First-principles data

PBEsol on r2SCAN+rVV10 geometries run on a shorted capacitor of tetragonal (P4mm) BaTiO3 (001) between RuO2-ended SrRuO3(001) electrodes, 21 cation planes thick, ending in BaO, cubic perovskite SrRuO3 strained to fit the film, abrupt single-domain model (remark: not checked against measurements; sensitive to spin; a band edge is near the Fermi level in r2SCAN+rVV10, so carriers may spill into the film) finished: normal component of the electric field within the film (negative if directed against the polarisation) = -1.9 MV/cm
LDA on r2SCAN+rVV10 geometries run on a shorted capacitor of wurtzite Al0.67Sc0.33N (0001) between B-ended ZrB2(0001) electrodes, 8 cation planes thick, ordered alloy with zigzag chains of the rarer cation, AlB2-type ZrB2 strained to fit the film, abrupt single-domain model (remark: not checked against measurements) finished: normal component of the electric field within the film (negative if directed against the polarisation) = 5.7 MV/cm
TASK on r2SCAN+rVV10 geometries run on polar tetragonal (P4mm) PbZr0.5Ti0.5O3(001) slab between the (001) faces of two short-circuited silver electrodes, 17 cation planes thick, ending in PbO, ordered alloy, fcc Ag strained to fit the film, single domain (remark: not checked against measurements; an interface reacted) finished: normal component of the electric field within the film (negative if directed against the polarisation) = -1.1 MV/cm
PBEsol on r2SCAN+rVV10 geometries run on wurtzite-type Zn0.67Mg0.33O(0001) capacitor with Ta-terminated TaN(111) electrodes at zero bias, 8 cation planes across the film, ordered cation sublattice with zigzag chains of the minority species, film's in-plane lattice imposed on NaCl-type TaN, no domain walls (remark: not checked against measurements; an interface reacted; carriers spilled into the film in r2SCAN+rVV10, so barriers and fields reflect a pinned band edge, not the interface) finished: normal component of the electric field within the film (negative if directed against the polarisation) = -2.4 MV/cm
TASK on r2SCAN+rVV10 geometries run on shorted MIM structure with rhodium-terminated RhAl(001) plates and a (001)-oriented P4mm BaTiO3 insulator, single-domain TiO2-terminated slab, 17 cation layers thick, CsCl-type RhAl constrained to the slab's in-plane lattice, abrupt contacts (remark: not checked against measurements; the electrode is strained by up to 5.7%; carriers spilled into the film in r2SCAN+rVV10, so barriers and fields reflect a pinned band edge, not the interface) finished: normal component of the electric field within the film (negative if directed against the polarisation) = -1.9 MV/cm
TASK on r2SCAN+rVV10 geometries run on short-circuited Zr/wz-Al0.75Sc0.25N/Zr heterostructure with all layers (0001)-oriented, monodomain film with 8 cation planes, chemically ordered with the minority cation in zigzag chains, lattice mismatch taken up by straining the hcp Zr (remark: not checked against measurements; an interface reacted) finished: normal component of the electric field within the film (negative if directed against the polarisation) = 6.0 MV/cm
RPBE on r2SCAN+rVV10 geometries run on polar tetragonal (P4mm) BaTiO3(001) slab between the (001) faces of two short-circuited platinum electrodes, 21 cation planes thick, ending in TiO2, fcc Pt strained to fit the film, abrupt single-domain model (remark: not checked against measurements; carriers spilled into the film in r2SCAN+rVV10, so barriers and fields reflect a pinned band edge, not the interface) finished: normal component of the electric field within the film (negative if directed against the polarisation) = -1.3 MV/cm
LDA on r2SCAN+rVV10 geometries run on (001)-oriented m-HfO2 (P21/c) between two tungsten (110) electrodes shorted to each other, 8 cation planes thick, clamped to the polar phase's lattice, twofold axis a along the polar phase's long axis, bcc W strained to fit the film, abrupt single-domain model (remark: not checked against measurements) finished: through-thickness electric field in the film (absolute value) = 0.1 MV/cm
LDA on r2SCAN+rVV10 geometries run on a shorted capacitor of wurtzite AlN (0001) between WSi2(110) electrodes, 8 cation planes thick, tetragonal WSi2 strained to fit the film, abrupt single-domain model (remark: not checked against measurements; an electrode reconstructed) finished: normal component of the electric field within the film (negative if directed against the polarisation) = 1.7 MV/cm
r2SCAN+rVV10 run on polar tetragonal (P4mm) BaTiO3(001) slab between the (001) faces of two short-circuited gold electrodes, 16 cation planes thick, ending in TiO2 below and BaO above, fcc Au strained to fit the film, abrupt single-domain model, polarized toward the top interface (remark: not checked against measurements; sensitive to the k-mesh; a band edge is near the Fermi level in r2SCAN+rVV10, so carriers may spill into the film) finished: normal component of the electric field within the film (negative if directed against the polarisation) = 0.5 MV/cm
TASK on r2SCAN+rVV10 geometries run on ferroelectric Pca2_1 Hf0.5Zr0.5O2(001) film sandwiched between W(110) electrodes under short-circuit conditions, single-domain ordered alloy film of 8 cation planes, atomically sharp contacts to bcc tungsten strained to match it, P with respect to cubic fluorite, 1/2 additional hydrogen per outermost cation at the upper contact, polarized toward that contact (remark: not checked against measurements) finished: normal component of the electric field within the film (negative if directed against the polarisation) = 1.0 MV/cm
r2SCAN+rVV10 run on a shorted capacitor of monoclinic (P21/c) Hf0.5Zr0.5O2 (001) between Ru(0001) electrodes, 8 cation planes thick, ordered alloy, clamped to the polar phase's lattice, twofold axis a along the polar phase's long axis, hcp Ru strained to fit the film, abrupt single-domain model (remark: not checked against measurements; the electrode is strained by up to 5.9%) finished: through-thickness electric field in the film (absolute value) = 0.0 MV/cm
LDA on r2SCAN+rVV10 geometries run on a shorted capacitor of wurtzite AlN (0001) between Ni-ended NiAl(001) electrodes, 8 cation planes thick, CsCl-type NiAl strained to fit the film, abrupt single-domain model (remark: not checked against measurements; the electrode is strained by up to 6.0%) finished: normal component of the electric field within the film (negative if directed against the polarisation) = -3.4 MV/cm
self-consistent HSE06 on r2SCAN+rVV10 geometries run on short-circuited Ru/wz-GaN/Ru heterostructure with all layers (0001)-oriented, 8 cation planes thick, hcp Ru strained to fit the film, abrupt single-domain model (remark: not checked against measurements; a hybrid is unreliable in the metal) finished: normal component of the electric field within the film (negative if directed against the polarisation) = 2.9 MV/cm
r2SCAN+rVV10 run on a shorted capacitor of tetragonal (P4mm) PbTiO3 (001) between SrO-ended SrRuO3(001) electrodes, 9 cation planes thick, ending in TiO2, cubic perovskite SrRuO3 strained to fit the film, abrupt single-domain model, polarity named as it started (remark: not checked against measurements; the film is so thin that its interfaces distort its middle; the film lost most of its polarization as it relaxed; sensitive to spin) finished: normal component of the electric field within the film (negative if directed against the polarisation) = -0.2 MV/cm
TASK on r2SCAN+rVV10 geometries run on ferroelectric Pca2_1 Hf0.5Zr0.5O2(001) film sandwiched between Mo(110) electrodes under short-circuit conditions, 8 cation planes thick, ordered alloy, bcc Mo strained to fit the film, abrupt single-domain model, polarization counted from cubic fluorite, with W in place of all the outermost cations and 1 O added for each outermost cation at its top interface, polarized toward the top interface (remark: not checked against measurements) finished: normal component of the electric field within the film (negative if directed against the polarisation) = -0.9 MV/cm